First-principles data

r²SCAN predicts that a single interstitial Ru atom in a-Zn$_2$SiO$_4$ (charge state q = +1, lowest-energy site per supercell, averaged over supercells) (remark: this method missed its lab check; a learned potential made the glass) has a shortest Ru–X distance (X = any atom) of 2.04 Å.